When monoclinic Zr2PdZn11Ba12S28 in Cm is calculated with HSEsol, the total magnetic moment per atom is 0.00 Bohr magnetons per atom.